HSE06 on r²SCAN geometries run on amorphous InGaZnO_x (In/Ga/Zn molar ratio 2/1/1), O atom (bonded to 1 In and 2 Ga; 2.79 Å from the defect) at an O vacancy (charge +2; the missing O was bonded to 1 In, 1 Ga and 2 Zn; nearest metals Zn at 1.9 Å, Ga at 2.0 Å, In at 2.0 Å, Zn at 2.7 Å and Zn at 3.7 Å) (remark: such values missed their lab check; a learned potential made the glass; includes a lasting rearrangement of the glass) finished: ¹⁷O quadrupolar coupling constant C_Q = 5.38 MHz
r2SCAN run on amorphous Ga2O3, O atom (bonded to 3 Ga; to 4 Ga without the defect; 2.54 Å from the defect) at an O vacancy (charge 0; the missing O was bonded to 3 Ga; nearest metals Ga at 1.5 Å, Ga at 1.6 Å, Ga at 2.2 Å, Ga at 3.4 Å and Ga at 3.5 Å) (remark: such values missed their lab check; a learned potential made the glass) finished: ¹⁷O quadrupolar coupling constant C_Q = 4.90 MHz, EFG asymmetry parameter η = 0.76
HSE06 on r²SCAN geometries run on am-InGaZnO4, O atom (bonded to 2 In and 1 Zn; 3.85 Å from the defect) at an O vacancy (charge +2; the missing O was bonded to 3 In and 1 Ga; nearest metals In at 2.1 Å, Ga at 2.3 Å, In at 2.5 Å, In at 3.0 Å and Ga at 3.3 Å) (remark: such values missed their lab check; a learned potential made the glass; includes a lasting rearrangement of the glass) finished: ¹⁷O quadrupolar coupling constant C_Q = 5.62 MHz
HSE06 on r²SCAN geometries run on amorphous InGaZnO_x (In/Ga/Zn molar ratio 2/2/1), O atom (bonded to 2 In and 1 Ga at 1.89 to 2.09 Å), pristine structure from quench run 2 (remark: such values missed their lab check; a learned potential made the glass) finished: ¹⁷O quadrupolar coupling constant C_Q = 6.26 MHz
r2SCAN run on amorphous InGaZnO_x (In/Ga/Zn molar ratio 4/2/3), O atom (bonded to 2 Ga and 1 Zn; 3.67 Å from the defect) at interstitial H (charge +1; as a hydroxyl; nearest metals Zn at 2.4 Å, Zn at 2.5 Å, Ga at 2.6 Å, In at 2.7 Å and In at 2.8 Å) (remark: such values missed their lab check; a learned potential made the glass) finished: ¹⁷O quadrupolar coupling constant C_Q = 3.41 MHz, EFG asymmetry parameter η = 0.38
LAK on r²SCAN geometries run on indium zinc oxide (amorphous, 1 In per 1 Zn), O atom (bonded to 4 In; 3.01 Å from the defect) at an O vacancy holding one H (charge -1; as H on metal; the missing O was bonded to 3 In and 1 Zn; nearest metals In at 1.7 Å, In at 2.3 Å, In at 2.5 Å, In at 2.5 Å and Zn at 3.5 Å) (remark: such values missed their lab check; a learned potential made the glass; it may ionize in a larger cell; metals trap two of the electrons, and in HSE06 such forms are almost never as stable as charge +1) finished: ¹⁷O quadrupolar coupling constant C_Q = 1.56 MHz
HSE06 on r²SCAN geometries run on amorphous InGaZnO_x (In/Ga/Zn molar ratio 2/1/2), O atom (bonded to 1 In and 3 Zn; 3.52 Å from the defect) at interstitial H (charge -1; as a hydroxyl; nearest metals Zn at 2.4 Å, In at 2.5 Å, Zn at 2.7 Å, Zn at 2.7 Å and In at 2.9 Å) (remark: such values missed their lab check; a learned potential made the glass; metals trap two of the electrons, and in HSE06 such forms are almost never as stable as charge +1; includes a lasting rearrangement of the glass) finished: ¹⁷O quadrupolar coupling constant C_Q = 2.65 MHz
r2SCAN run on amorphous InGaZnO_x (In/Ga/Zn molar ratio 1/3/6), O atom (bonded to 2 Ga and 2 Zn at 1.89 to 2.15 Å), pristine structure from quench run 1 (remark: such values missed their lab check; a learned potential made the glass) finished: ¹⁷O quadrupolar coupling constant C_Q = -2.02 MHz, EFG asymmetry parameter η = 0.79
r2SCAN run on gallium zinc oxide (amorphous, 1 Ga per 1 Zn), O atom (bonded to 2 Ga and 1 Zn; 3.89 Å from the defect) at interstitial H (charge -1; as a hydroxyl; nearest metals Ga at 2.5 Å, Ga at 2.5 Å, Zn at 2.5 Å, Zn at 2.6 Å and Zn at 2.8 Å) (remark: such values missed their lab check; a learned potential made the glass; metals trap two of the electrons, and in HSE06 such forms are almost never as stable as charge +1; the sign means little, as η is near 1) finished: ¹⁷O quadrupolar coupling constant C_Q = 4.99 MHz, EFG asymmetry parameter η = 0.96
r2SCAN run on amorphous InGaZnO_x (In/Ga/Zn molar ratio 5/1/6), O atom (bonded to 1 In and 3 Zn; 3.05 Å from the defect) at an O vacancy (charge 0; the missing O was bonded to 1 In, 1 Ga and 2 Zn; nearest metals Ga at 1.7 Å, In at 1.8 Å, Zn at 1.9 Å, Zn at 2.8 Å and Zn at 2.9 Å) (remark: such values missed their lab check; a learned potential made the glass) finished: ¹⁷O quadrupolar coupling constant C_Q = 1.49 MHz, EFG asymmetry parameter η = 0.04
LAK on r²SCAN geometries run on indium zinc oxide (amorphous, 5 In per 1 Zn), O atom (bonded to 3 In at 2.06 to 2.24 Å), pristine structure from quench run 1 (remark: such values missed their lab check; a learned potential made the glass) finished: ¹⁷O quadrupolar coupling constant C_Q = 5.00 MHz
r2SCAN run on amorphous In-Ga-Zn oxide (In:Ga:Zn = 4:1:1), O atom (bonded to 1 In, 1 Ga and 1 Zn at 1.83 to 2.12 Å), defect-free, quenched sample 1 (remark: such values missed their lab check; a learned potential made the glass) finished: ¹⁷O quadrupolar coupling constant C_Q = 4.61 MHz, EFG asymmetry parameter η = 0.47
HSE06 on r²SCAN geometries run on amorphous InGaZnO_x (In/Ga/Zn molar ratio 5/1/3), O atom (bonded to 2 In and 2 Zn; 3.47 Å from the defect) at an O vacancy holding one H (charge -1; as H on metal; the missing O was bonded to 2 In, 1 Ga and 1 Zn; nearest metals Ga at 2.0 Å, In at 2.2 Å, In at 2.2 Å, Zn at 2.3 Å and In at 3.4 Å) (remark: such values missed their lab check; a learned potential made the glass; it may ionize in a larger cell; metals trap two of the electrons, and in HSE06 such forms are almost never as stable as charge +1) finished: ¹⁷O quadrupolar coupling constant C_Q = 2.62 MHz
HSE06 on r²SCAN geometries run on am-In2O3, O atom (bonded to 3 In; 3.13 Å from the defect) at interstitial H (charge -1; as a hydroxyl; nearest metals In at 2.3 Å, In at 2.6 Å, In at 2.7 Å, In at 2.8 Å and In at 3.0 Å) (remark: such values missed their lab check; a learned potential made the glass; it may ionize in a larger cell; metals trap two of the electrons, and in HSE06 such forms are almost never as stable as charge +1; includes a lasting rearrangement of the glass) finished: ¹⁷O quadrupolar coupling constant C_Q = 4.96 MHz
r2SCAN run on amorphous InGaZnO_x (In/Ga/Zn molar ratio 1/1/4), O atom (bonded to 1 In, 1 Ga and 2 Zn at 1.81 to 2.44 Å), pristine structure from quench run 3 (remark: such values missed their lab check; a learned potential made the glass) finished: ¹⁷O quadrupolar coupling constant C_Q = 3.75 MHz, EFG asymmetry parameter η = 0.50
LAK on r²SCAN geometries run on indium gallium oxide (amorphous, 3 In per 1 Ga), O atom (bonded to 4 In at 2.07 to 2.60 Å), pristine structure from quench run 1 (remark: such values missed their lab check; a learned potential made the glass) finished: ¹⁷O quadrupolar coupling constant C_Q = 3.72 MHz